Simulation summary

| Formula | Space group | Case | Functional | Remark | E_sol relative to the pure solute element [eV] |
|---|---|---|---|---|---|
| rock-salt MnN | Fm-3m | dilute Cu solute | r2SCAN | it replaces Mn; with a chemical potential of -0.57 eV for the replaced atom | 1.86 |